Q: What does DFT (PBEsol) give for NpAl3 in No. 221 (ε_[110] = +1.5%, uniaxial) (remark: not the ground state)?
A: The lowest optical phonon at the zone centre (negative if imaginary) is 179.3 cm⁻¹.

Q: What does DFT (PBEsol) give for Co3PdGe4 in No. 12?
A: The lowest optical phonon at the zone centre (negative if imaginary) is 65.06 cm⁻¹.

Q: What does DFT (PBEsol) give for Ca2UCdO6 in No. 225?
A: The lowest optical phonon at the zone centre (negative if imaginary) is -246.4 cm⁻¹, the mean electronic relative permittivity is 4.629, the long-wavelength refractive index (mean over directions) is 2.151 and the birefringence (extraordinary less ordinary index) is 0.000.

Task: estimate the MACE-MPA-0 (machine-learned potential) result for Au7Cu2 in No. 12.
Answer: lowest optical phonon at the zone centre (negative if imaginary) 43.94 cm⁻¹

Q: What does SevenNet-l3i5 (machine-learned potential) give for PbIr2S6 in No. 162?
A: The lowest optical phonon at the zone centre (negative if imaginary) is 15.67 cm⁻¹.

Q: What does PET-MAD-S 1.6 (machine-learned potential) give for Mo6SnPb in No. 123?
A: The lowest optical phonon at the zone centre (negative if imaginary) is 46.55 cm⁻¹.

Task: estimate the DFT (PBEsol) result for Fr4AgBr3 in No. 65.
Answer: lowest optical phonon at the zone centre (negative if imaginary) 17.92 cm⁻¹, onset of strong absorption (10 per μm) 2.277 eV, reflectance at 589 nm 17.29 %, refractive index at 589 nm 2.423, extinction coefficient at 589 nm 0.030 and refractive index at 193 nm 1.781

Task: estimate the PET-MAD-S 1.6 (machine-learned potential) result for Zr4N3 in No. 166.
Answer: lowest optical phonon at the zone centre (negative if imaginary) 96.37 cm⁻¹

Q: What does DFT (PBEsol) give for Mg2PbO4 in No. 12?
A: The lowest optical phonon at the zone centre (negative if imaginary) is 94.30 cm⁻¹, the mean electronic relative permittivity is 4.696, the onset of strong absorption (10 per μm) is 2.573 eV, the reflectance at 589 nm is 18.04 %, the refractive index at 589 nm is 2.436 and the extinction coefficient at 589 nm is 0.290.

Q: What does DFT (PBEsol) give for UPtP2 in No. 129?
A: The lowest optical phonon at the zone centre (negative if imaginary) is 49.41 cm⁻¹.

Q: What does DFT (PBEsol) give for MnGe4Se5 in I4 (remark: not the ground state)?
A: The lowest optical phonon at the zone centre (negative if imaginary) is 37.29 cm⁻¹.

Task: estimate the PET-MAD-S 1.6 (machine-learned potential) result for Pb2SnSiAs4 in No. 82.
Answer: lowest optical phonon at the zone centre (negative if imaginary) 22.60 cm⁻¹

Q: What does DFT (PBEsol) give for RbInAsH in P63mc?
A: The lowest optical phonon at the zone centre (negative if imaginary) is 40.56 cm⁻¹.

Task: estimate the SevenNet-l3i5 (machine-learned potential) result for PbGeTeO6 in No. 188.
Answer: lowest optical phonon at the zone centre (negative if imaginary) 52.38 cm⁻¹

Task: estimate the PET-OMAD-S (machine-learned potential) result for In7As3Bi4 in No. 160.
Answer: lowest optical phonon at the zone centre (negative if imaginary) 16.12 cm⁻¹

Q: What does MACE-MPA-0 (machine-learned potential) give for Lu4Co2Sn5 in No. 12?
A: The lowest optical phonon at the zone centre (negative if imaginary) is 42.00 cm⁻¹.

Task: estimate the EAM (force field) result for CoAg8 in No. 139.
Answer: lowest optical phonon at the zone centre (negative if imaginary) 86.40 cm⁻¹

Q: What does rev-vdW-DF2 give for ordered GaTe0.5Se0.5 in No. 186 (biaxially strained by -0.8% in the (0001) plane)?
A: The lowest optical phonon at the zone centre (negative if imaginary) is 14.22 cm⁻¹.

Q: What does SevenNet-0 (machine-learned potential) give for HfPtCuIn in F-43m?
A: The lowest optical phonon at the zone centre (negative if imaginary) is 63.95 cm⁻¹.

Q: What does hybrid DFT (HSE06) give for MoAu7 in No. 187?
A: The lowest optical phonon at the zone centre (negative if imaginary) is 50.24 cm⁻¹.

Q: What does DFT (PBEsol) give for LiBa4Ta3O12 in No. 229?
A: The lowest optical phonon at the zone centre (negative if imaginary) is -50.81 cm⁻¹, the mean electronic relative permittivity is 4.967, the onset of strong absorption (10 per μm) is 3.303 eV, the reflectance at 589 nm is 17.59 %, the refractive index at 589 nm is 2.445 and the extinction coefficient at 589 nm is 0.000.

Task: estimate the DFT (r2SCAN) result for Sc2FeIn4Sn2 in I4/mmm.
Answer: lowest optical phonon at the zone centre (negative if imaginary) 46.28 cm⁻¹

Q: What does PET-OMat-S (machine-learned potential) give for CrMoP8 in No. 5?
A: The lowest optical phonon at the zone centre (negative if imaginary) is 139.2 cm⁻¹.

Task: estimate the DFT (LDA) result for MgSn3 in Pm-3m.
Answer: lowest optical phonon at the zone centre (negative if imaginary) 35.80 cm⁻¹

Task: estimate the MACE-MPA-0 (machine-learned potential) result for TaNb3C2N2 in No. 156.
Answer: lowest optical phonon at the zone centre (negative if imaginary) 79.02 cm⁻¹

Q: What does MACE-MPA-0 (machine-learned potential) give for IrIn2 in No. 225?
A: The lowest optical phonon at the zone centre (negative if imaginary) is 126.4 cm⁻¹.

Task: estimate the DFT (PBEsol) result for manganese sulphate in No. 63 (-3.6% biaxial strain in (001), no Poisson relaxation).
Answer: lowest optical phonon at the zone centre (negative if imaginary) 16.87 cm⁻¹

Task: estimate the MACE-MPA-0 (machine-learned potential) result for HfCo4Zn2Ge in No. 123.
Answer: lowest optical phonon at the zone centre (negative if imaginary) 121.4 cm⁻¹

Q: What does rVV10 give for XeC2O4F2 in No. 12 (biaxially strained by -4.5% in the (100) plane)?
A: The lowest optical phonon at the zone centre (negative if imaginary) is 42.25 cm⁻¹.

Task: estimate the DFT (r2SCAN) result for Cd6SSe2Te3 in No. 25.
Answer: lowest optical phonon at the zone centre (negative if imaginary) 27.56 cm⁻¹

Q: What does DFT (r2SCAN) give for Y2Pd6In in No. 164?
A: The lowest optical phonon at the zone centre (negative if imaginary) is 73.14 cm⁻¹.

Q: What does DFT (PBEsol) give for ZrGeSi4N8 in I-4?
A: The lowest optical phonon at the zone centre (negative if imaginary) is 22.33 cm⁻¹.